First-principles data

crystal, space group, case, method, remark, result
YPd2Si2, -, "(100) surface slab, thickness: approx. 8 Å", v2-sregTM, -, work function 4.4 eV
LaCu2GaGe, P4/nmm, "(100) surface, 4.2 Å film", r2SCAN+SOC, -, density of states within about 0.2 eV of the Fermi level 0.875 states/eV per atom
hexagonal-diamond germanium, -, "substitutional bismuth, 1 out of 48", HSE06, -, calculated gap between filled and empty levels 0.000 eV
ScAu3, "Pmmn, No. 59", "(100) face, 9.6-Å-thick slab", r2SCAN, -, surface energy 1.1 J/m²
HfTaCN, "R-3m, No. 166", -, HSE06, -, calculated band gap 0.0 eV
Cu2CdGeSe2Te2, "Fmm2, No. 42", "copper-site silver, 12.5% Ag doping", r2SCAN, -, lattice constant a 8.476 Å; lattice constant b 8.542 Å; lattice constant c 11.59 Å; mean distance from the doped site to its 4 nearest neighbours 2.679 Å; change in volume per atom 1.566 %
HfZrSn, "Pnma, No. 62", -, HSE06, -, density of states within about 0.4 eV of the Fermi level 0.617 states/eV per atom
PtGeSe, Pca21, -, rMS-RPBEl, doubtful: it includes the strain energy of another functional's geometry, formation energy -0.5 eV per atom
cubic rhenium trioxide, -, "oxygen-site bromine, 1 out of 24", PBEsol, -, density of states within about 0.4 eV of the Fermi level 0.254 states/eV per atom
YSc4AlN6, C2/m, -, HSE06, doubtful: the cell's symmetry or starting geometry may have kept it from a lower structure, calculated smallest direct gap 1.284 eV
K2H2SeS, "P1, No. 1", -, WC, doubtful: it includes the strain energy of another functional's geometry, energy of mixing from KHSe and KHS in the Cc structure 0.580 meV/atom
HfLi3AuHg, "P3m1, No. 156", -, HISS, -, density of states within about 0.4 eV of the Fermi level 0.431 states/eV per atom